ZrTiSnS6 (space group P3m1) was studied in rVV10 (remark: doubtful), where its electron effective mass equals 0.88 m_e.
Within r2SCAN, GaNbO4 (space group Pnc2) (remark: doubtful) is found to have an electron effective mass of 2.56 m_e.
Cd3HgZn2Se6 (space group P1) was studied in PBEsol, where its electron effective mass equals 0.04 m_e.
Within PBEsol, ScAlO3 (space group Pmn2_1) is found to have an electron effective mass of 0.58 m_e.
Within EV93, NaLa2NbO6 (space group R3) is found to have an electron effective mass of 3.08 m_e.
Lu3Y2GaN6 (space group P-6m2) was studied in SCAN (remark: doubtful), where its electron effective mass equals 0.35 m_e.
NaLi2N9 (space group C2/m) was studied in PBEsol, where its electron effective mass equals 1.39 m_e.
CdMg3Se3Te (space group R3m) was studied in mTASK, where its electron effective mass equals 0.27 m_e.
Within mBJ, Be2TeS (space group P2/m) is found to have an electron effective mass of 0.50 m_e.
Within AM05, BaMgSO (space group Cmcm) is found to have an electron effective mass of 0.48 m_e.
KY2NbO6 (space group C2/m) was studied in r²SCAN+rVV10+SOC (remark: doubtful), where its electron effective mass equals 3.54 m_e.
Within WC, Sr2Sn (space group Fm-3m) is found to have an electron effective mass of 0.48 m_e.
MgCd2ZnSe4 (space group Pm) was studied in optB88-vdW, where its electron effective mass equals 0.10 m_e.
SnSiGe3O9 (space group C2) was studied in HSE06 (remark: doubtful), where its electron effective mass equals 1.73 m_e.
MgCdZn3O5 (space group Imm2) was studied in r2SCAN, where its electron effective mass equals 0.21 m_e.
MgLuNO (space group P4/mmm) was studied in r2SCAN, where its electron effective mass equals 0.24 m_e.
Within HSE06, Li2LaAgI6 (space group P-3m1) (remark: doubtful) is found to have an electron effective mass of 0.80 m_e.
Within r²SCAN+D3(BJ), TeAsCl (space group P6_3mc) is found to have an electron effective mass of 0.21 m_e.
Within LDA (VWN), Na4AuHCl2 (space group P2/m) is found to have an electron effective mass of 0.29 m_e.
ZnHfN2 (space group I4_1/amd) was studied in mBJ, where its electron effective mass equals 0.44 m_e.
Within r2SCAN, LiPbCl3 (space group Pm) is found to have an electron effective mass of 0.74 m_e.
LiCuGa2Se4 (space group I-42m) was studied in BEEF-vdW, where its electron effective mass equals 0.11 m_e.
Within mBJ, LuScNb2O8 (space group I-4m2) is found to have an electron effective mass of 1.26 m_e.
Within N12, MgPbTi2O6 (space group Pmm2) (remark: doubtful) is found to have an electron effective mass of 1.07 m_e.